Computed values

beta-gallium(III) oxide, Sn–Li complex (Sn_Ga–Li_Ga), most stable configuration of each charge state; HSEsol (remark: its two charges lie on unlike sites or axes; not checked against measurements); ε(0/+) − Ev 0.98 eV; pressure coefficient of the (+1/0) transition level relative to the valence band maximum -3 meV/GPa; pressure coefficient of EC − ε(+1/0) 48 meV/GPa
zinc blende gallium arsenide [F-43m], interstitial Rh atom (Rhᵢ), total magnetization (μB): 1 for q = 0, 0 for q = -1; HSE06; ε(-/0) − Ev 1.03 eV; Ec − ε(-/0) 0.33 eV
adsorbed Ni atom (Ni_ad) on free-standing monolayer 1T-SnSe₂; r2SCAN+rVV10 + spin-orbit coupling (remark: the adatom has sunk in, nearly as a split interstitial; such values missed their lab check); ε(0/+) − Ev 0.40 eV; Ec − ε(0/+) 0.68 eV; absolute (+1/0) transition level (vacuum level = 0) -5.90 eV
4H-SiC [P63mc], As on Si's site next to a vacancy of Si, on the hexagonal site of Si and the quasi-cubic site of Si, net spin 1 μB at charge -2 and 0 μB at charge -3, in a metastable form at charge -2; HSE06; ε(3-/2-) − Ev 2.71 eV; Ec − ε(3-/2-) 0.43 eV